Simulation summary

| compound | method | remark | energy change of the surface reaction, each species adsorbed on its own [eV] |
|---|---|---|---|
| the reaction cyclo[CCCH2CH2CCHCH2CH2]* → cyclo[CCCH2CH2CCCH2CH2]* + H* on Ir(100) | r²SCAN+rVV10//rev-vdW-DF2 | not checked against measurements | -0.53 |